Within HSE03, TiGeO4 [Cmmm] is found to have a calculated lowest direct bandgap of 2.530 eV.